Simulation summary

TiRuRhAl in F-43m, (110) surface, 8.5 Å film / r²SCAN / work function Φ 4.47 eV
YCr2O6 in P-31m / HSE / total magnetic moment per atom 0.33 μ_B/atom
ZrSiO4 in I41/amd, Ru substituting for Si, 1 in 8 / HSE (remark: doubtful) / theoretical largest energy gap near the Fermi level 1.915 eV [experimental value: undoped ZrSiO4 (body-centred tetragonal, I41/amd): band gap = 6.5 eV (approximate experimental value)]
W<sub>2</sub>HfC<sub>2</sub> in No. 166, neutral tungsten interstitial, 35-atom cell / optB88-vdW / N(E) within ~0.4 eV of E<sub>F</sub> 0.434 states/eV per atom
AlIn<sub>5</sub>P<sub>3</sub>As<sub>3</sub> in No. 1, neutral indium vacancy defect (site 3 of 5), 24-atom cell / r²SCAN / theoretical largest energy gap near the Fermi level 0.924 eV / theoretical energy gap between occupied and unoccupied states 0.000 eV
Sn<sub>2</sub>SrRb<sub>2</sub>Se<sub>4</sub> in No. 12 / HSE12s / theoretical E<sub>g</sub> 1.11 eV
Mg8AuAl2 in Immm, (001) surface, 14.3 Å film / BEEF-vdW / theoretical E<sub>g</sub> 0.00 eV
Re<sub>2</sub>SSe<sub>2</sub>Te in No. 2, two-dimensional structure, 1 layer / HSE06+D3 / ionisation energy 5.57 eV